DFT results

compound	space group	system	functional	remark	result
ZrRuSi	P-62m	-3% biaxial strain in the (0001) plane, other dimensions held	PET-OMAD-S (machine-learned potential)	-	energy relative to the unstrained structure 39.46 meV/atom; mean in-plane stress σ∥ (positive = tensile) -14.50 GPa
monoclinic Co2FePt	P2/m, No. 10	+3.38% shear strain between [010] and [100]	EAM (force field)	-	energy relative to the unstrained structure 2.954 meV/atom; tangential stress 2.367 GPa
Fe3O4	Fd-3m	+1.6% biaxial strain in the (110) plane, other dimensions held	PET-OMat-S (machine-learned potential)	not the ground state	energy relative to the unstrained structure 6.189 meV/atom; mean in-plane stress σ∥ (positive = tensile) 5.247 GPa
NaH	Fm-3m	+1% biaxial strain in the (001) plane, other dimensions held	SCAN	-	energy relative to the unstrained structure 0.336 meV/atom; mean in-plane stress σ∥ (positive = tensile) 0.592 GPa
orthorhombic CoPW	Pnma, No. 62	+3% uniaxial strain along [010], other dimensions held	PET-OMat-S (machine-learned potential)	-	energy relative to the unstrained structure 11.23 meV/atom; uniaxial stress σ (positive in tension) 9.612 GPa
tetragonal Bi2O2Se	I4/mmm, No. 139	+3% shear strain between [100] and [001]	PET-OMAD-S (machine-learned potential)	-	energy relative to the unstrained structure 0.682 meV/atom; tangential stress 0.462 GPa
rhombohedral AsGa5P4	R3m, No. 160	+1.5% shear strain between [0001] and [1-100]	PET-OMAD-S (machine-learned potential)	-	energy relative to the unstrained structure 0.576 meV/atom; tangential stress 0.583 GPa
InGa7PAs7	Cm	+2% biaxial strain in the (001) plane	MACE-MPA-0+D3(BJ) (machine-learned potential)	-	energy relative to the unstrained structure 6.900 meV/atom; mean in-plane stress σ∥ (positive = tensile) 2.308 GPa
tetragonal CoFe4Pt5	P4/mmm, No. 123	-1.5% uniaxial strain along [100]	PBEsol	doubtful	energy relative to the unstrained structure 3.870 meV/atom
Pt5PdGe2Si	Amm2	+1.6% biaxial strain in the (001) plane	MACE-MPA-0 (machine-learned potential)	-	energy relative to the unstrained structure 3.104 meV/atom; mean in-plane stress σ∥ (positive = tensile) 2.000 GPa
monoclinic AlN2Sc	C2/m, No. 12	-1.6% biaxial strain in the (010) plane	PBEsol	-	energy relative to the unstrained structure 8.441 meV/atom; mean in-plane stress σ∥ (positive = tensile) -8.826 GPa
monoclinic AlGa3N4	Cm, No. 8	-3% biaxial strain in the (010) plane, other dimensions held	GFN1-xTB (tight binding)	-	energy relative to the unstrained structure 18.21 meV/atom; mean in-plane stress σ∥ (positive = tensile) -8.111 GPa
tetragonal AsNb	I4_1md, No. 109	+2% biaxial strain in the (110) plane, other dimensions held	PW91	-	energy relative to the unstrained structure 16.14 meV/atom; mean in-plane stress σ∥ (positive = tensile) 7.198 GPa
Ag3AsSe3	R3c	-3% biaxial strain in the (0001) plane, other dimensions held	PET-MAD-S 1.6 (machine-learned potential)	-	energy relative to the unstrained structure 9.451 meV/atom; mean in-plane stress σ∥ (positive = tensile) -2.189 GPa
orthorhombic Bi5In6Sb	Pmm2, No. 25	-1% biaxial strain in the (001) plane	PBE	-	energy relative to the unstrained structure 0.914 meV/atom; mean in-plane stress σ∥ (positive = tensile) -0.562 GPa
monoclinic AsLaP2	C2/m, No. 12	+1.5% biaxial strain in the (010) plane	PET-OMat-S (machine-learned potential)	-	energy relative to the unstrained structure 3.190 meV/atom; mean in-plane stress σ∥ (positive = tensile) 1.585 GPa
orthorhombic Mo5N8Ti3	Pmm2, No. 25	+3% uniaxial strain along [001]	PET-MAD-S 1.6 (machine-learned potential)	-	energy relative to the unstrained structure 9.141 meV/atom; uniaxial stress σ (positive in tension) 9.957 GPa
SrAg2Si2	I4/mmm	-2% biaxial strain in the (001) plane	PET-OMAD-S (machine-learned potential)	-	energy relative to the unstrained structure 5.537 meV/atom; mean in-plane stress σ∥ (positive = tensile) -2.460 GPa
hexagonal BN	-	+1% uniaxial strain along [0001]	optB88-vdW	-	energy relative to the unstrained structure 0.147 meV/atom; uniaxial stress σ (positive in tension) 0.558 GPa
C	-	2D form, -1% biaxial strain in its plane	LDA	-	energy relative to the unstrained structure 7.140 meV/atom; mean normal membrane stress (tension positive) -4.517 N/m
PtNi3Si4	R3	-4.5% biaxial strain in the (0001) plane, other dimensions held	PET-OMAD-S (machine-learned potential)	-	energy relative to the unstrained structure 67.36 meV/atom; mean in-plane stress σ∥ (positive = tensile) -22.45 GPa
monoclinic Cd3HgS6Zn2	Cm, No. 8	+1.2% uniaxial strain along [100]	PET-OMat-S (machine-learned potential)	-	energy relative to the unstrained structure 0.661 meV/atom; uniaxial stress σ (positive in tension) 0.732 GPa
orthorhombic As2CoFe	Pmn2_1, No. 31	-1.2% biaxial strain in the (001) plane	PET-OMAD-S (machine-learned potential)	-	energy relative to the unstrained structure 3.668 meV/atom; mean in-plane stress σ∥ (positive = tensile) -3.755 GPa
trigonal CoPtRuSi6	P3m1, No. 156	+2.25% shear strain between [1-100] and [0001]	PET-MAD-S 1.6 (machine-learned potential)	-	energy relative to the unstrained structure 1.117 meV/atom; tangential stress 1.163 GPa
hexagonal BaO9Si3Zr	P-6c2, No. 188	-4.5% biaxial strain in the (0001) plane, other dimensions held	PBE	-	energy relative to the unstrained structure 46.78 meV/atom; mean in-plane stress σ∥ (positive = tensile) -12.47 GPa
trigonal Cd2SSe	P3m1, No. 156	-4.5% biaxial strain in the (0001) plane, other dimensions held	PBEsol	-	energy relative to the unstrained structure 47.96 meV/atom; mean in-plane stress σ∥ (positive = tensile) -6.883 GPa
hexagonal MoTe4W	P-6m2, No. 187	+1.6% uniaxial strain along [1-100]	r2SCAN+rVV10	-	energy relative to the unstrained structure 2.491 meV/atom; uniaxial stress σ (positive in tension) 1.920 GPa
monoclinic HfO4Zr	P2_1/m, No. 11	+6.75% shear strain between [100] and [010]	SevenNet-l3i5 (machine-learned potential)	-	energy relative to the unstrained structure 7.794 meV/atom; tangential stress 3.038 GPa
rhombohedral GaIn2O6Sc	R3, No. 146	-1.2% biaxial strain in the (0001) plane	LDA	-	energy relative to the unstrained structure 3.769 meV/atom; mean in-plane stress σ∥ (positive = tensile) -4.444 GPa
tetragonal CuIn2LiSe4	I-4, No. 82	-1.5% biaxial strain in the (001) plane	PET-OMat-S (machine-learned potential)	-	energy relative to the unstrained structure 1.745 meV/atom; mean in-plane stress σ∥ (positive = tensile) -0.727 GPa
CoFeTe2	-	2D form, +0.75% biaxial strain in its plane	MACE-MPA-0 (machine-learned potential)	-	energy relative to the unstrained structure 0.555 meV/atom; mean normal membrane stress (tension positive) 0.339 N/m
rhombohedral K4P2Zn	R-3m, No. 166	+3% shear strain between [0001] and [1-100]	r²SCAN	-	energy relative to the unstrained structure 0.488 meV/atom; tangential stress 0.155 GPa